DFT results

crystal, space group, system, method, remark, result, expt.
Al2GaPAs2, "Immm, no. 71", at 2 GPa, DFT (PBEsol), -, density of states within about 0.2 eV of the Fermi energy 0.389 states/eV per atom, -
ordered GaSe0.5S0.5, -, 2D form, MACE-MPA-0 (machine-learned potential), without LO-TO splitting, highest optical phonon frequency at Γ 301 1/cm, -
Pb2FeNbO6, "P4/mmm, no. 123", -0.8% biaxial strain in the (001) plane, r2SCAN meta-GGA, -, lattice parameter along the a axis 3.954 angstrom; c 8.142 angstrom; ρ 8.596 g/cm³; mean nearest-neighbour distance 2.114 angstrom; min. Fe–1NN distance 1.977 angstrom; maximum first-shell Fe–neighbour separation r_max 2.088 angstrom, "unstrained PbNb0.5Fe0.5O3 (alloy, rhombohedral perovskite, R3m): density = 8.47 g/cm³ (ceramic, 298 K, X-ray density, X-ray diffraction)"
MgTiAgTl, F-43m, on the lattice of MgHfAgTl, DFT (PBEsol), -, N(EF) 0.816 states/eV per atom; Fermi velocity averaged over the Fermi surface 2.213 10⁵ m/s; spin polarisation near the Fermi level 56.08 %; largest atomic spin magnetic moment 0.357 μ_B, -
TiMoS4, "Pm, no. 6", on the lattice of WMoS4, optB88-vdW, -, density of states within about 0.2 eV of the Fermi energy 0.569 states/eV per atom, -
ordered W0.5Mo0.5Se2, "P-6m2, no. 187", +1.6% biaxial strain in the (0001) plane, GFN1-xTB (tight binding), doubtful: it relaxed to a cell whose proportions differ from the given one's by over 8%, "energy relative to the unstrained structure 5.343 meV/atom; average in-plane normal stress (+ tensile, − compressive) 2.683 GPa", -
MgSiAs2O8, "Amm2, no. 38", -, HSE06@PBE, -, computed Eg^dir 4.292 eV, -
NbSn3S8, "R-3m, no. 166", -, r2SCAN meta-GGA, -, lowest optical phonon frequency at Γ (imaginary shown as negative) -48.60 1/cm, -
YScN2, P4/mmm, -, DFT (PBEsol), -, G_Hill 141.3 GPa; Young's modulus (Voigt–Reuss–Hill average) 338.3 GPa; elastic constant C11 372.5 GPa; elastic constant C12 93.77 GPa; elastic constant C13 90.65 GPa; elastic constant C33 380.2 GPa, -
LaScO3, C2/m, -0.5% biaxial strain in the (100) plane, DFT (PBEsol), -, electron effective mass 1.01 mₑ, -
Ti2InC, P63/mmc, at 9 GPa, CHGNet 0.3.0 (machine-learned potential), -, lowest optical phonon frequency at Γ (imaginary shown as negative) 51.94 1/cm, -
WRu2Al, "Fm-3m, no. 225", -, DFT (PBEsol), -, elastic constant C44 127.7 GPa; polycrystalline Poisson's ratio ν (Hill average) 0.404, -